{"compound": "Ti6PtSn", "space_group": "Pm-3", "method": "r²SCAN", "log moment slope with log volume": 6.41, "hydrostatic bulk modulus [GPa]": 141}
{"compound": "V5Cr4Fe", "space_group": "P4/mmm, tetragonal", "method": "r²SCAN", "log moment slope with log volume": 3.45, "hydrostatic bulk modulus [GPa]": 134}
{"compound": "FeIr", "space_group": "Cm, monoclinic", "method": "r²SCAN", "log moment slope with log volume": 0.90, "hydrostatic bulk modulus [GPa]": 232}
{"compound": "FeNiRhCu", "space_group": "F-43m, cubic", "method": "r²SCAN", "log moment slope with log volume": 0.40, "hydrostatic bulk modulus [GPa]": 204}
{"compound": "YNbGe", "space_group": "I4/mmm, tetragonal", "method": "r²SCAN", "log moment slope with log volume": -0.03, "hydrostatic bulk modulus [GPa]": 105}
{"compound": "Cu3Ni3S8", "space_group": "R-3m", "method": "r²SCAN", "log moment slope with log volume": 1.58, "hydrostatic bulk modulus [GPa]": 107}
{"compound": "spinel Ni2CoO4", "space_group": "Fd-3m, cubic", "method": "r²SCAN+U", "log moment slope with log volume": 0.23, "hydrostatic bulk modulus [GPa]": 192}
{"compound": "Hf2Zr2Co2In5", "space_group": "P2/m, monoclinic", "method": "r²SCAN", "log moment slope with log volume": 1.91, "hydrostatic bulk modulus [GPa]": 102}
{"compound": "MgCrON", "space_group": "P4/mmm, tetragonal", "method": "r²SCAN", "log moment slope with log volume": 0.48, "hydrostatic bulk modulus [GPa]": 200}
{"compound": "Ba4Zn3Si", "space_group": "Pmm2, orthorhombic", "method": "r²SCAN", "log moment slope with log volume": 3.52, "hydrostatic bulk modulus [GPa]": 23.7}
{"compound": "YCrC2", "space_group": "P63/mmc", "method": "r²SCAN", "log moment slope with log volume": 2.92, "hydrostatic bulk modulus [GPa]": 153}
{"compound": "1T-vanadium disulfide", "space_group": "P-3m1, trigonal", "method": "r²SCAN+rVV10", "log moment slope with log volume": 0.63, "hydrostatic bulk modulus [GPa]": 35.3}
{"compound": "GdGa2", "space_group": "P6/mmm, hexagonal", "method": "r²SCAN", "log moment slope with log volume": 0.03, "hydrostatic bulk modulus [GPa]": 77.4}
{"compound": "NbV2Ge6", "space_group": "C222, orthorhombic", "method": "r²SCAN", "log moment slope with log volume": 5.16, "hydrostatic bulk modulus [GPa]": 144}
{"compound": "Cr3GaC2", "space_group": "P63/mmc", "method": "r²SCAN", "log moment slope with log volume": 1.36, "hydrostatic bulk modulus [GPa]": 155}
{"compound": "Ba2Mg3In2", "space_group": "C2/m, monoclinic", "method": "r²SCAN", "log moment slope with log volume": -0.24, "hydrostatic bulk modulus [GPa]": 27.5}